Calculated properties

crystal, symmetry, case, theory, remark, result
amorphous ternary oxide containing gallium and zinc in a mole ratio of 1 to 2, -, "Zn atom (neighbours O at 1.90, 1.95 and 2.01 Å; H at 1.66 Å; nearest metal Zn at 2.81 Å; 1.66 Å from the defect) at an O vacancy holding one H (charge -1; as H on metal; the missing O was bonded to 4 Zn; nearest metals Zn at 1.7 Å, Zn at 2.0 Å, Zn at 2.3 Å, Zn at 2.7 Å and Zn at 3.3 Å)", r²SCAN, "such values missed their lab check; a learned potential made the glass; it may ionize in a larger cell; metals trap two of the electrons, and in HSE06 such forms are almost never as stable as charge +1; includes a lasting rearrangement of the glass", zinc-67 quadrupolar coupling C_Q 17.3 MHz; ηQ 0.51
regular Ge-Ge bond with added 2 H near the interface of nitrided GeO2 on Ge(001), -, at a depth of 1.1 Å in the Ge from interface 2, r²SCAN, one site in one model; one charge is only metastable; the same calculation in HSE06 missed its lab check, "trap energy ET − EV for the +1/0 transition, referenced to the Ge valence band -0.42 eV"
Ru(CH2CHCHCH2)(CO)2···CH3OH precursor complex on the gas-phase oxidative-addition pathway to RuH(CH2CHCHCH2)(CH3O)(CO)2, -, singlet state, ωB97X-D3(BJ), -, "S − ΣS(free reactants) at 298 K, 1 bar -164.4 J/(mol K); net charge of the first reactant fragment from Hirshfeld population analysis -0.16 e"
monoclinic zirconium oxide, -, "substitutional technetium impurity at the zirconium site, charge -3, spin 1, about C1 symmetry, nucleus: O with 2 Zr at 2.02 to 2.04 Å and 1 Tc at 2.03 Å, 2.03 Å from the atom with the most spin", HSE, this charge is never the stable one; the ground state is unsure, smallest-magnitude principal value of the ¹⁷O hyperfine tensor 2.02 MHz; ¹⁷O HFC principal value Aii (second largest in magnitude) 4.21 MHz; largest-magnitude principal value of the ¹⁷O hyperfine tensor -8.24 MHz; core correction A1c to the ¹⁷O Fermi-contact hyperfine coupling 2.15 MHz
Co, Fm-3m, "Mn-C pair (Mn on Co's site and interstitial C), 108-site supercell, 3.96 Å apart, sharing 1 host neighbour, C beside 6 Co, antiparallel moments", r²SCAN, -, μ(Mn) 3.43 μ_B; μ(C) 0.16 μ_B
amorphous SiO2 with 1.4 free OH per nm², -, "one impact of a neutral 50 eV Ar atom, incident along the normal, aimed at a point 0.1 Å from the highest Si atom, on a line that passes 1.28 Å from O at the top and 1.96 Å from H 0.1 Å above the top, slab at 0 K, depths below the host's highest atom, negative above it", r2SCAN molecular dynamics, "one trajectory, not a mean; a learned potential made the glass", projectile kinetic energy at 32.6 fs 1.94 eV; projectile kinetic energy at 49.2 fs 3.30 eV; projectile kinetic energy at 64.8 fs 3.47 eV; projectile kinetic energy at 79.8 fs 3.49 eV
aqueous cleavage of the Si-O bond of SiF3-OAl(OH)3⁻ (a cluster model of a silicate of Al) by water, -, "neat H₂O, associative path, 3 added explicit H₂O", r2SCAN-D4/SMD//B3LYP-D4, "this method missed its lab check; includes the metal's uptake of water; the metal may hold too few waters; forms with a further bridge, which can be much lower, were left out", "ΔG(INT3, adduct) vs. separated reactants at 25 °C 2.0 kJ mol⁻¹; Gibbs energy of the Si–O bond-forming transition state TS4 referenced to infinitely separated reactants at 25 °C 25.7 kJ mol⁻¹; Gibbs free energy change from the separated reactants to the fourth intermediate (an adduct) at 25 °C 19.3 kJ mol⁻¹; Gibbs free energy of the fifth intermediate (adduct) relative to the separated reactants at 25 °C 25.8 kJ mol⁻¹; G_rel of the 6th TS (Si–O bond scission, T = 25 °C, zero at separated reactants) 41.5 kJ mol⁻¹; ΔG(separated reactants → product complex) at 25 °C 5.7 kJ mol⁻¹"
amorphous InGaZnO4 bearing 6.9 OH groups per square nanometer, -, "surface Zn atom (bonded to 4 O; 2.5 Å below the adsorbate-free surface's top heavy atom; one of 2 alike) beside the adsorbed product of the step O-InCl2* + H2O → O-InCl(OH)* + HCl (earlier: InCl3 monomer binds at O-H and loses Cl as HCl), 0.86 nm⁻² coverage", PBEsol ΔSCF on r2SCAN+rVV10 geometries, "its lab check passed, but had no case like this; one small patch, and a learned potential made the glass; the surface is metastable, as it has a lower form; its calibration, in a metal, may not carry over; the product may have lower forms", "Zn 2p3/2 core ionization energy (relative to the vacuum level of the surface with no adsorbate, calibrated using one experimental peak) 1025.63 eV"
tetragonal barium titanium oxide, -, interstitial platinum atom, HSE, the perfect host is probably unstable at 0 K; a lower state may be missing; this method missed its lab check on levels, free-to-bound emission linewidth at 300 K (electron capture in charge state +3) 0.70 eV
bare (110)-oriented RuAl surface, -, "ordered monolayer of the amine C10H6F17N (R-NH2 → RNH2*, R = 1H,1H,2H,2H-perfluorodecyl), surface density 2.28 molecules per nm², 2 in each cell", rev-vdW-DF2, this kind of calculation missed its lab check; r2SCAN+rVV10's magnetism here may be an artefact; such changes were mostly too negative, work function shift ΔΦ on coating -0.96 eV
anatase (titania), -, "substitutional magnesium impurity at the titanium site complexed with a substitutional fluorine impurity at the oxygen site, charge 0, spin 1/2, about C2v symmetry, nucleus: O with 2 Ti at 2.07 Å and 1 Mg at 2.17 Å, with the most spin", r2SCAN on HSE06 geometries, this charge is never the stable one; in a test radical the isotropic part was over 25% off the all-electron value, a_iso(¹⁷O) -98.4 MHz; ¹⁷O anisotropic hfi parameter (A∥ − a)/2 -124 MHz
β-phase Si3N4(0001) with 6.0 Si-H and 6.0 NH per square nanometre, -, "etch step (*N)2(*NH)SiH + H2O(g) → (*N)2SiH(OH)···*NH2 (H2O adding across the Si-N back bond (to *NH)), lateral cell size: 1.50 nm²", HSE06-D3(BJ)//r2SCAN+rVV10 with a ωB97M-V cluster correction, r2SCAN+rVV10 missed its lab check on barriers, "ΔE‡ relative to the adsorbed reactants 1.67 eV; ΔETS vs. isolated reactants 1.30 eV; Ea,rev 0.73 eV; effective activation energy Ea,eff (greatest rise from any state to any later state) 1.67 eV"